First-principles data

[DFT (r2SCAN)] Mg6Sn5Bi (space group C2/m), neutral vacancy on the Sn sublattice (V_Sn) (site 1 of 3), 24-atom cell: mean radial displacement of the defect's first coordination shell (positive outward) = -0.026 angstrom, displacement d_max of the most displaced host atom = 0.235 angstrom
[DFT (LDA)] vacancy-ordered double perovskite Cs2TeI6, neutral H interstitial defect (H_i), 36-atom cell: computed largest energy gap near the Fermi level = 0.579 eV, computed gap between the highest occupied and lowest unoccupied levels = 0.000 eV [observed: undoped Cs2TeI6 (Fm-3m): optical gap 1.59 eV (approximate, UV-visible diffuse reflectance)]